Computed values

PBE+D3 run on tetragonal CaN₂ (100) (space group I4/mmm, #139), 7.2 Å thick film finished: electronic density of states near the Fermi level (within about 0.2 eV) = 0.475 states/eV per atom
GGA-PBEsol run on rhombohedral C₂SiZr (112̄0) (space group R3m, #160), 6.6 Å thick film finished: CBM depth below vacuum = 2.9 eV
GGA-PBEsol run on monoclinic N₂OSiTi (space group Cc, #9) finished: K0 = 108 GPa
MACE-MPA-0 (machine-learned potential) run on HfTe₂, Sb incorporated on the Te sublattice in a sheet, 1 out of 24 finished: energy of substitution = 1.6 eV